Calculated properties

transition-state theory on rev-vdW-DF2//r2SCAN+rVV10 predicts that the reaction Ru(EtCp)2 → C14H17Ru* + H* (by C-H scission, and then H2O leaves to the gas; Ru(EtCp)2 = bis(ethylcyclopentadienyl)ruthenium) at a full inhibitor layer of (dimethylamino)trimethylsilane (bound by SiMe3(NMe2) + H* → SiC3H9* + C2H7N; 2.7 per nm²) on a-MoO3 with 4.1 OH/nm² (Mo native oxide model) (1.46 nm² cell, gas at 10 Pa) (remark: not checked against measurements; one patch of a glass that a learned potential made; with estimated vibrations) has a Arrhenius activation energy of desorption of the gaseous product (250 °C) of 0.71 eV and a log10 of the rate constant of desorption of the gaseous product in s⁻¹ (250 °C) of 5.8. transition-state theory on HSE06-D3(BJ)//r2SCAN+rVV10 predicts that the reaction O-H* + MoCl5 → O-MoCl4* + HCl on aminated monoclinic HfO2(001), with 3.8 bridging NH2 and 3.8 bridging OH per nm² (1.06 nm² cell, gas at 10 Pa) (remark: not checked against measurements; the slab has a lower form; with estimated vibrations) has a Arrhenius activation energy of desorption of the gaseous product (250 °C) of 0.33 eV and a log10 of the rate constant of desorption of the gaseous product in s⁻¹ (250 °C) of 12.5. transition-state theory on r2SCAN+rVV10 gives the reaction [CH3O]* + Ru(PhEt)(Et-chd) → [CH3O]Ru(PhEt)* + Et-chd (Ru(PhEt)(Et-chd) = (1-ethyl-1,4-cyclohexadiene)(ethylbenzene)ruthenium) at a full inhibitor layer of trimethoxy(propyl)silane (bound by Si(nPr)(OMe)3 → SiC5H13O2* + CH3O*; 1.7 per nm²) on bare (100) face of TiN (1.78 nm² cell, gas at 10 Pa) (remark: not checked against measurements; a spectator ligand has slipped on or left its metal; the separated products may be too high; with estimated vibrations) a Arrhenius activation energy of desorption of the gaseous product (250 °C) of 0.70 eV, a log10 of the prefactor of desorption of the gaseous product in s⁻¹ (250 °C) of 18.7 and a log10 of the rate constant of desorption of the gaseous product in s⁻¹ (250 °C) of 11.9. transition-state theory on r2SCAN+rVV10 predicts that the reaction MoH2(C5H5)* + H2 → MoH3* + CpH on Si(100)-(2×1), with one H on each dimer atom, carrying the product of Si-H* + MoCp2H2 → Si-MoH2(C5H5)* + CpH (1.18 nm² cell, gas at 10 Pa) (remark: not checked against measurements; the precursor's own reaction is doubtful) has a Arrhenius activation energy of desorption of the gaseous product (250 °C) of 2.76 eV, a log10 of the prefactor of desorption of the gaseous product in s⁻¹ (250 °C) of 18.2 and a log10 of the rate constant of desorption of the gaseous product in s⁻¹ (250 °C) of -8.5. transition-state theory on rev-vdW-DF2//r2SCAN+rVV10 gives the reaction C12H28NSi* + H2 → SiMe2(nOct)(NMe2) + H* at a full inhibitor layer of (dimethylamino)dimethyl(octyl)silane (bound by SiMe2(nOct)(NMe2) → SiC12H28N* + ½ H2; 1.3 per nm²) on bare Cu(111) surface (1.48 nm² cell, gas at 10 Pa) (remark: r2SCAN+rVV10 missed its lab check on layers' densities and losses) a Arrhenius activation energy of desorption of the gaseous product (250 °C) of 1.29 eV and a log10 of the rate constant of desorption of the gaseous product in s⁻¹ (250 °C) of 7.8. transition-state theory on r2SCAN+rVV10 predicts that the reaction O-H* + NiCp2 → O-Ni(C5H5)* + CpH (NiCp2 = bis(cyclopentadienyl)nickel) on amorphous SiO2 with a methylated surface, used as a model of SiOCH, having 2.8 Si-CH3 and 1.4 OH per square nanometer (1.45 nm² cell, gas at 10 Pa) (remark: not checked against measurements; one patch of a glass that a learned potential made; the slab may have a lower form) has a Arrhenius activation energy of desorption of the gaseous product (250 °C) of 0.56 eV, a log10 of the prefactor of desorption of the gaseous product in s⁻¹ (250 °C) of 16.8 and a log10 of the rate constant of desorption of the gaseous product in s⁻¹ (250 °C) of 11.4. transition-state theory on optB88-vdW//r2SCAN+rVV10 predicts that the reaction C7H18NSi* + H2O → SiMe3(NEt2) + OH* at a full inhibitor layer of (diethylamino)trimethylsilane (bound by SiMe3(NEt2) → SiC7H18N* + ½ H2; 1.9 per nm²) on bare Ru(0001) surface (1.57 nm² cell, gas at 10 Pa) (remark: r2SCAN+rVV10 missed its lab check on layers' densities and losses; other bonds change too) has a Arrhenius activation energy of desorption of the gaseous product (250 °C) of 1.20 eV and a log10 of the rate constant of desorption of the gaseous product in s⁻¹ (250 °C) of 6.0. transition-state theory on HSE06-D3(BJ)//r2SCAN+rVV10 gives the reaction F* + MoCl5 → Cl* + MoFCl4 on fluorine-functionalized amorphous Al2O3 at a coverage of 7.2 F/nm² (1.11 nm² cell, gas at 10 Pa) (remark: not checked against measurements; one patch of a glass that a learned potential made; other bonds change too; the slab has a lower form; with estimated vibrations) a Arrhenius activation energy of desorption of the gaseous product (250 °C) of 2.86 eV and a log10 of the rate constant of desorption of the gaseous product in s⁻¹ (250 °C) of -10.5. transition-state theory on optB88-vdW//r2SCAN+rVV10 gives the reaction O-H* + Ru(EtCp)(dmpd) → O-Ru(EtCp)* + Hdmpd (Ru(EtCp)(dmpd) = (2,4-dimethylpentadienyl)(ethylcyclopentadienyl)ruthenium) on amorphous WO3 with 4.1 OH per nm² (a model of tungsten's native oxide) (1.46 nm² cell, gas at 10 Pa) (remark: not checked against measurements; one patch of a glass that a learned potential made) a Arrhenius activation energy of desorption of the gaseous product (250 °C) of 1.26 eV and a log10 of the rate constant of desorption of the gaseous product in s⁻¹ (250 °C) of 8.1. transition-state theory on ωB97M-V//r2SCAN+rVV10 predicts that the reaction N-H* + Ru(EtCp)2 → N-Ru(EtCp)* + EtCpH (Ru(EtCp)2 = bis(ethylcyclopentadienyl)ruthenium) at a full inhibitor layer of (3-aminopropyl)triethoxysilane (bound by APTES → SiC9H22NO3* + H*; 1.7 per nm²), less one molecule per cell, on amorphous Si3N4 with 4.3×10¹⁴ cm⁻² NH2 and 4.3×10¹⁴ cm⁻² NH (1.16 nm² cell, gas at 10 Pa) (remark: not checked against measurements; its edge-sharing tetrahedra may be unusually reactive; one patch of a glass that a learned potential made; the separated products may be too high; the slab has a lower form; with estimated vibrations) has a Arrhenius activation energy of desorption of the gaseous product (250 °C) of 0.83 eV and a log10 of the rate constant of desorption of the gaseous product in s⁻¹ (250 °C) of 10.4.